1. cubic La2O3 (space group Ia-3, cubic), Mg_i defect: DD-RSH-CAM (remark: this charge state isn't settled) minimum Mg–O interatomic distance in charge state +2 1.92 Å